First-principles data

the reaction cyclo[CCCHCCH(O)CH]* → CHCCCHCCHO* on Ir(100) was studied in RPBE//rev-vdW-DF2 (remark: not checked against measurements), where its ΔE of reaction with adsorbates at infinite separation equals -1.66 eV. the reaction Si3H8* → SiH3SiH2SiH2* + H* on Si-terminated IrSi(011) (axes b < a < c) precovered with 4.4 PF3 per nm² (1.57 nm² cell) was studied in RPBE//rev-vdW-DF2 (remark: not checked against measurements), where its ΔE of reaction with adsorbates at infinite separation equals 0.67 eV. Within RPBE//r²SCAN+rVV10, the reaction ZrCp(NMe2)3 → Zr(C5H5)(NMe2)2* + NMe2* (dissociative adsorption) on pristine α-quartz SiO<sub>2</sub>(0001) reconstructed to close the surface with siloxane bridges (1.44 nm² cell) (remark: not checked against measurements; another bond may react more easily; may be largely strain) is found to have a relative energy of the product (non-interacting reactants taken as zero) of 4.24 eV. The reaction CH3* → CH2* + H* (decomposition of an adsorbed fragment; the group's H moves to a surface Ga atom that is two bonds from its site, and its C atom bonds to a surface As atom that is bonded to its site) at two bonded surface atoms (Ga-CH3 and As-H) on otherwise adsorbate-free GaAs(110) surface (1.35 nm² cell) was studied in rev-vdW-DF2//r²SCAN+rVV10 (remark: not checked against measurements), where its energy of the products relative to the reactants equals 1.31 eV. the dissociation of adsorbed Si<sub>2</sub>H<sub>6</sub> into adsorbed SiH<sub>3</sub>SiH<sub>2</sub> and H on CO-precovered Co/Si-terminated CoSi(100) (3.4 CO/nm²) (1.17 nm² cell) was studied in rev-vdW-DF2 (remark: not checked against measurements; it may split as it lands), where its ΔE of reaction with adsorbates at infinite separation equals -0.56 eV. the reaction CCO* → C2* + O* on Rh(100) was studied in r²SCAN+rVV10//rev-vdW-DF2 (remark: not checked against measurements), where its ΔE of reaction with adsorbates at infinite separation equals 0.80 eV. the reaction Mo((CH3)3CN)2(N(CH3)2)2(NH3)* → Mo((CH3)3CN)2(N(CH3)2)2(NH2)* + H* on Mo/N-terminated β-Mo2N(001) was studied in r²SCAN+rVV10//rev-vdW-DF2 (remark: this method puts whole depositions too far uphill; the program warned about an electronic state), where its ΔE of reaction with adsorbates at infinite separation equals 0.06 eV. the reaction CuO(Cp)* → CuO* + (Cp)* on Cu(111) was studied in r²SCAN+rVV10//rev-vdW-DF2 (remark: this method puts whole depositions too far uphill), where its ΔE of reaction with adsorbates at infinite separation equals 0.29 eV. The reaction Al(CH3)2* + H* → AlCH3* + CH4(g) (elimination from an adsorbed fragment; the group's CH3 leaves with the other site's H) at two bonded surface atoms (Ga-H and N-Al(CH3)2) on otherwise adsorbate-free GaN(10-10) surface (1.32 nm² cell) was studied in ωB97M-V//r²SCAN+rVV10 (remark: not checked against measurements; the initial surface has a lower form; the surface rearranged as it relaxed), where its reaction energy to the separated products equals 1.21 eV and its ΔE(ads. products), pre-desorption reaction energy equals 0.86 eV. the reaction AlCl3I* → AlCl2I* + Cl* on Al/Cu-terminated η2-CuAl(001) (axes b < c < a) was studied in RPBE//rev-vdW-DF2 (remark: this method puts whole depositions too far uphill), where its ΔE of reaction with adsorbates at infinite separation equals -0.45 eV. Within r²SCAN+rVV10//rev-vdW-DF2, H elimination from adsorbed cyclo[CH<sub>2</sub>CH<sub>2</sub>CH<sub>2</sub>CH<sub>2</sub>CH] to adsorbed cyclo[CH<sub>2</sub>CH<sub>2</sub>CH<sub>2</sub>CHCH] plus adsorbed H on the Si-terminated Mo<sub>5</sub>Si<sub>3</sub>(110) surface (remark: not checked against measurements) is found to have a ΔE of reaction with adsorbates at infinite separation of -0.65 eV. The etch step *RuCl3 + *Cl → RuCl4(g) (the Ru is an adatom, and takes Cl from the terrace) on Cl-covered Ru(10-10) (6.5 Cl atoms per nm² on the terrace) (0.92 nm² cell) was studied in rev-vdW-DF2//r²SCAN+rVV10 (remark: not checked against measurements; a structure isn't fully relaxed; its electronic state is in doubt; r2SCAN+rVV10's magnetism here may be an artefact; the open-shell product is less sure), where its reaction energy to the separated products equals 5.63 eV and its product desorption energy equals 5.51 eV. The reaction Bi (second layer) + Si (top layer) → Bi (top layer) + Si (second layer) (direct exchange between the top two layers; the two bonded atoms swap places directly, with no adatom or vacancy to help) on 2×1-reconstructed clean Si(001) (2.36 nm² cell) was studied in rev-vdW-DF2//r²SCAN+rVV10 (remark: not checked against measurements), where its energy of the products relative to the reactants equals -1.43 eV. Within r²SCAN on r²SCAN+rVV10 geometries, the reaction Si-N + HCl → Si-Cl + H-N of one molecule with one Si-N bond in Si<sub>52</sub>N<sub>56</sub>H<sub>16</sub> model of Si-rich a-SiN:H with 13% hydrogen content (at one 1.71 Å bond picked as typical, with the attacked Si bonded to 4 N, and the leaving N to 3 Si at angles of 105° and 117° to the bond) (remark: the same calculation in r2SCAN+rVV10 missed its lab check on reaction energies; the glass is a bond-switching model; the attacked bond doesn't fully break) is found to have a Δ<sub>r</sub>E relative to the infinitely separated molecule and glass, negative if exoergic of 1.29 eV. the surface reaction CH<sub>3</sub>C(CH<sub>2</sub>)NCHCHNC(CH<sub>3</sub>)CH<sub>3</sub>_ads → CH<sub>3</sub>C(CH<sub>3</sub>)NCHCHN_ads + CH<sub>3</sub>CCH<sub>2</sub>_ads on NiAl(100), Al termination was studied in RPBE//rev-vdW-DF2 (remark: not checked against measurements), where its ΔE of reaction with adsorbates at infinite separation equals -0.25 eV. Within r²SCAN+rVV10//rev-vdW-DF2, the dissociation of adsorbed Al(CH<sub>3</sub>)<sub>2</sub> into adsorbed Al(CH<sub>3</sub>) and CH<sub>3</sub> on the Al/Rh-terminated RhAl(110) surface bearing 8.9 C atoms per nm² (1.01 nm² cell) (remark: this method puts whole depositions too far uphill; the surface itself rearranges; the layer rearranges into a lower form than its reference; the layer has a lower arrangement that the search missed; may include a further rebuilding of the surface; the layer is metastable) is found to have a ΔE of reaction with adsorbates at infinite separation of -0.43 eV. Within r²SCAN+rVV10, the reaction AlMe3 → AlMe2* + Me* (dissociative adsorption) on bare Cu2O(111) (1.24 nm² cell) (remark: not checked against measurements; the reference surface relaxed to a lower form) is found to have a relative energy of the product (non-interacting reactants taken as zero) of -3.04 eV. The reaction SiH3* + H* → SiH4(g) (recombinative desorption) at two neighbouring top atoms (In-SiH3 and In-H) on H/InN(0001), with the reaction site excluded from the H coverage (H on three top atoms in four, 1.30 nm² cell) was studied in RPBE//r²SCAN+rVV10 (remark: not checked against measurements), where its reaction energy to the separated products equals 0.50 eV. the reaction ScBr* → Sc* + Br* on Sc/Si-terminated ScSi(010) (axes c < a < b) was studied in optB88-vdW//rev-vdW-DF2 (remark: this method puts whole depositions too far uphill), where its ΔE of reaction with adsorbates at infinite separation equals 0.48 eV. the reaction Co(CH<sub>2</sub>CHCH<sub>2</sub>)(CO)<sub>3</sub>* + H* → Co(CO)<sub>3</sub>* + CH<sub>3</sub>CHCH<sub>2</sub>* on the Co/Si-terminated CoSi<sub>2</sub>(110) surface was studied in r²SCAN+rVV10//rev-vdW-DF2 (remark: this method puts whole depositions too far uphill; an adsorbed state has a lower form, perhaps behind a barrier), where its ΔE of reaction with adsorbates at infinite separation equals -3.23 eV. Within rev-vdW-DF2, the bond-breaking step that turns adsorbed RuF4 into adsorbed RuF3 plus fluorine adatom on Al/Ru-terminated RuAl(110) (remark: this method puts whole depositions too far uphill) is found to have a ΔE of reaction with adsorbates at infinite separation of -0.66 eV. Al(CH<sub>3</sub>)Cl* → Al(CH<sub>3</sub>)* + Cl* on Al/Cu-terminated θ-CuAl<sub>2</sub>(101) was studied in optB88-vdW//rev-vdW-DF2 (remark: this method puts whole depositions too far uphill), where its ΔE of reaction with adsorbates at infinite separation equals 0.09 eV. Mo(CH<sub>2</sub>CHCHCH<sub>2</sub>)<sub>3</sub>* + O* -> Mo(CH<sub>2</sub>CHCHCH<sub>2</sub>)<sub>2</sub>* + CH<sub>2</sub>CHCH(CH<sub>2</sub>)O* on Mo (110) was studied in rev-vdW-DF2 (remark: this method puts whole depositions too far uphill), where its ΔE of reaction with adsorbates at infinite separation equals 1.43 eV. Within r²SCAN+rVV10, the reaction SiHCl* → SiH* + Cl* (decomposition of an adsorbed fragment; the group's Cl moves to a surface Ge atom that is three or more bonds from its site) bridging neighbouring atoms of two dimers in one row (Ge and Ge) on otherwise clean Si(001)-(2×1) with a Ge top layer (2.36 nm² cell) (remark: not checked against measurements; the reference surface relaxed to a lower form) is found to have an energy of the products relative to the reactants of 0.25 eV.